Simulation summary

| Formula | Space group | System | Method | Remark | Electron affinity χ [eV] | lab value |
|---|---|---|---|---|---|---|
| Au1 I3 Rb1(100) slab | C2/m | 11.7 Å film | DFT-PBEsol | - | 4.38 | - |
| clinopyroxene MgGeO3 | C2/c | (001) surface, 5.1 Å film | DFT-PBEsol | - | 3.82 | - |
| α-HGaO2 | Pnma | (010) surface, 6.0 Å film | revTPSS | - | 4.22 | - |
| ordered In$_{0.5}$Ga$_{0.5}$Se | R3m | freestanding sheet, 2 layers | DFT (LDA) | doubtful | 4.74 | - |
| SiGe | R-3m | (11-20) surface, 5.9 Å film, hydrogen-capped | DFT (LDA) | - | 3.43 | - |
| ordered CdSe$_{0.5}$Te$_{0.5}$(100) slab | P4/nmm | 4.2 Å film | WC | - | 4.03 | - |
| body-centered tetragonal ZnO(100) slab | - | 5.5 Å film | HSE06@PBE | - | 3.59 | ZnO (P63mc): electron affinity 4.3 eV |
| Ga2AlAsSb2 | Imm2 | (100) surface, 8.6 Å film | DFT-r2SCAN | - | 4.14 | - |
| Hf1 S5 Se1 Sn2 | Cm | freestanding sheet, 1 layer | rev-vdW-DF2 | doubtful | 5.83 | - |
| ordered Ga$_{0.5}$Al$_{0.5}$P | - | slab cut parallel to the (11$\bar{2}$0) plane, about 8 Å thick ({110} on the underlying cubic axes) | vdW-DF | - | 4.18 | - |
| In3GaN4 | Cm | (010) surface, 8.6 Å film | PBEsol+D3(BJ) | - | 4.71 | - |
| ordered Ga$_{0.5}$Al$_{0.5}$N(100) slab | P$\bar{4}$m2 | 14.1 Å film | DFT-PBEsol | - | 3.65 | - |
| ordered PbS$_{0.4}$Se$_{0.4}$Te$_{0.2}$(11$\bar{2}$0) slab | R$\bar{3}$m | 4.3 Å film | HSE03 | - | 3.14 | - |
| Cd1 Cl2 | R$\bar{3}$m | freestanding sheet, 2 layers | DFT (LDA) | - | 4.68 | - |
| ordered Cd$_{0.5}$Zn$_{0.5}$Se(11$\bar{2}$0) slab | P3m1 | 6.3 Å film | PBE+D3(BJ) | - | 3.98 | - |
| ordered In$_{0.4}$Ga$_{0.2}$Al$_{0.4}$As(010) slab | Cm | 8.3 Å film | HSE06@PBE | - | 3.75 | - |